First-principles data

1. AgPt$_2$Zr [P4/mmm]: r²SCAN reflection dip wavelength λ$_{dip}$ 400 nm, reflectance at the dip 45 %
2. Rb2AgBrF8 [Immm]: r²SCAN electron occupation of the 2p subshell per fluorine atom 5.5, normalized first moment of the occupied F 2p projected density of states about the VBM -2.73 eV